Computed values

δ-ZnCl2(100), reaction Zn(C2H5)2* → Zn vacancy + Zn(C2H5)2(g) at a top Zn atom (originally bonded to 4 Cl), 1.82 nm² cell by HSE06-D3(BJ)//r2SCAN+rVV10 (remark: not checked against measurements; a state may be metastable) → energy cost of releasing the etch product from the surface into the gas phase 1.52 eV
first-order saddle point along the gas-phase abstraction path from MoF5 + CH3 to MoF4 + CH3F, reaction path with spin multiplicity 3 by ωB97X-D3(BJ) → imag. freq. (abs. value) 771 1/cm, r_Mo–C (extra reactant–reactant bond) 3.57 Å, Mo-C MBO (additional reactant–reactant bond) 0.27, Hirshfeld group charge Q of the atoms originating from the first reactant -0.17 e, fragment spin population of reactant 1 1.37
clean Mo(110), Mo(CO)6 adsorbed on a full inhibitor layer of butylamine (bound by BuNH2 → C4H10N* + ½ H2; 5.9 per nm²), simulation cell cross-section 1.54 nm² by r2SCAN+rVV10 → closest approach of the molecule's O to any inhibitor H atom 2.60 Å, height of the precursor's Mo relative to the undisturbed layer's topmost non-H atom 3.6 Å, q_Bader of the adsorbed molecule -0.08 e
gas-phase reaction GeCl3(NHiPr) → GeCl3(NH2) + propene by transition-state theory on r2SCAN-D4//PBE0-D3(BJ) (remark: not checked against measurements) → log10[k∞(200 °C)/s⁻¹] -14.9, log10[k∞(300 °C)/s⁻¹] -9.9, log10[k∞(400 °C)/s⁻¹] -6.4
4H-silicon carbide, Co_Si, 4H polytype, charge -1, spin 2, on the hexagonal site of Si, about Cs symmetry, nucleus: C with 4 Si at 1.88 to 1.89 Å, 4.77 Å from the atom with the most spin, mean of 2 alike by DD-PBE0 on HSE06 geometries (remark: the ground state is unsure) → ¹³C Fermi contact term a 2.47 MHz, dipolar ¹³C hyperfine coupling constant T (A∥ = a_iso + 2T) 0.52 MHz, integrated spin magnetization in the atom's Voronoi volume 0.015 electrons
amorphous Al2O3 with 7.2 OH per nm², inhibitor layer of (3-aminopropyl)triethoxysilane (bound by APTES + OH* → SiC9H22NO3* + H2O), 1.11 nm² cell by rev-vdW-DF2//r2SCAN+rVV10 (remark: r2SCAN+rVV10 missed its lab check on layers' densities and losses; another form of the layer is likelier; one patch of a glass that a learned potential made; some protons have moved; the slab has a lower form) → differential adsorption reaction energy per molecule, 0 → 0.9 molecules/nm² (negative = exothermic) -0.71 eV, differential adsorption reaction energy per molecule, 0.9 → 1.8 molecules/nm² (negative = exothermic) -0.40 eV
stepped Ru(10-15) with one Ru atom at a depth of 2.3 Å replaced by Zn by rev-vdW-DF2 (remark: this method missed its lab check on pure metals) → substitution energy E_sub (Zn on the Ru site, elemental solid reference states) 0.27 eV, energy of the impurity at this site relative to the same kind of site 3.9 Å deep (negative means more stable here) -0.16 eV
oxidation of the Si–Si bond in the silicon cluster model SiH(SiH3)(OH)-SiH3 by HO2⁻ in aqueous solution, 3 more waters included explicitly, 1 mol dm⁻³ etchant, oxidation proceeds stepwise by PBE0-D3(BJ)/SMD//B3LYP-D4 (remark: this method missed its lab check) → Gibbs free energy of the reactant complex relative to the separated reactants at 25 °C -18.1 kJ/mol, ΔG‡(TS1) vs. separated reactants (Si–O formation, 25 °C) 20.3 kJ/mol, ΔG(separated reactants → intermediate adduct) at 25 °C 5.6 kJ/mol, Gibbs free energy of TS2 (Si–O formation, Si–Si and O–O cleavage, H transfer) relative to the separated reactants at 25 °C 8.4 kJ/mol, ΔG_PC relative to isolated reactants (T = 25 °C) -520.2 kJ/mol
SiGe (F-43m) with C on 3.7% of the Si sites (8.7×10²⁰ cm⁻³), ordered alloy, periodic array of neutral dopants, at the undoped r2SCAN lattice, no spin-orbit coupling by LAK on r2SCAN geometries (remark: not checked against measurements) → number of delocalized host-band carriers per dopant atom 0.00
Q³ α-cristobalite SiO2(101) surface (4.9 SiOH nm⁻²), band of the C-C stretch of CH bonded to two C (mixed with the bend of CH bonded to two C; the highest in wavenumber of 4 such; 2 modes per cell) at the reacting site after the step O-H* + SiPh(OMe)3 → O-SiPh(OMe)2* + MeOH, supercell cross-section 1.6 nm² by PBEsol (remark: not checked against measurements; the product may have lower forms; rough, from few k-points) → per-cell infrared absorption intensity summed over x and y in the surface plane 3.0 km/mol
single water molecule incorporated molecularly or as two hydroxyl groups in amorphous indium gallium zinc oxide (In:Ga:Zn = 2:3:1), at a site beside a void where it rests at charge 0 as two hydroxyls, with O bonded to Ga at 1.85 Å, Ga at 2.09 Å, and O bonded to Ga at 1.91 Å, Zn at 2.09 Å, Fermi level at the conduction band minimum, against water vapour by HISS (remark: a learned potential made the glass; not checked against measurements, and a related check on crystals missed; without dispersion; one site in one model) → defect formation energy E^f[X^q] for q = 0 -0.69 eV
SrTiO3-based perovskite alloy with 1 La on the Sr sublattice and 1 Al on the Ti sublattice per 4 formula units, most stable arrangement found, (001)-oriented film, +2% in-plane biaxial strain, P1 symmetry, pseudocubic a ≤ b, monodomain, clamped-cell response at 0 K by r2SCAN+rVV10 with PBEsol's Born charges and ε∞ (remark: this method missed its lab check; functionals disagree on how polar it is; for one orientation of the dopants; the cell is polar, so this may be a frozen ferroelectric's response; omits the quantum motion that keeps real SrTiO3 non-polar) → average static dielectric constant 141, static relative permittivity along the film normal 51.5, ε_s along a 146, zero-frequency dielectric constant for E ∥ b 227, total (ionic + electronic) dielectric constant in the c direction 51.5
chlorine-modified silicon (100) (starting surface: clean, p(2×2) asymmetric dimers, amount added: 1.7 atoms/nm²), recoil ejection of SiCl from the surface, whole SiCl group kicked along the outward surface normal, 3 Si–Si bonds to the surface, group's Si atom 1.93 Å below the topmost atom, 1.18 nm² cell, 0 K by r2SCAN (remark: on a coarse k-mesh that may miss the band edges) → theoretical pre-kick E_gap of the slab 0.63 eV
gas-phase reaction AlCl3 → AlCl2 + Cl by r2SCAN+rVV10//PBE0-D3(BJ) (remark: not checked against measurements) → enthalpy of reaction at 298 K 474.0 kJ/mol
In-Ga-Zn oxide (amorphous, 1:4:1 metal atomic ratio), Zn atom (bonded to 5 O; 3.84 Å from the defect) at an O vacancy holding one H (charge -1; as H on metal; the missing O was bonded to 1 In and 2 Ga; nearest metals Ga at 1.5 Å, In at 1.6 Å, Ga at 2.3 Å, Ga at 3.3 Å and Zn at 3.6 Å) by r2SCAN (remark: not checked against measurements; a learned potential made the glass; metals trap two of the electrons, and in HSE06 such forms are almost never as stable as charge +1; without the cell's charged background, about 0.2 eV higher per unit of positive charge; with the core hole its sign may differ) → Zn 1s XPS binding energy shift (initial-state approximation) referenced to the mean of all Zn sites in the defect-free film -0.21 eV, initial-state chemical shift of the Zn 1s XPS binding energy from the same atom's defect-free value 0.01 eV
gas-phase reaction RhCp(CO)2 → RhCp(CO) + CO by ωB97M(2)//PBE0-D3(BJ) (remark: not checked against measurements; a ground state's spin is unsure) → enthalpy of reaction at 298 K 235.4 kJ/mol